Calculated properties

With r2SCAN-D4//ωB97X-D3(BJ), we obtain for the Cl-loss channel forming TaCl4(PH3)⁻ in DEA to gaseous TaCl5(PH3) (remark: not checked against measurements) a thermochemical threshold at 0 K of 1.90 eV.

With RPBE//rev-vdW-DF2, we obtain for the surface reaction CHCN_ads → CH_ads + CN_ads on NiSi2(111), Si termination (remark: not checked against measurements) a reaction energy at infinite separation of the adsorbed species of 0.68 eV.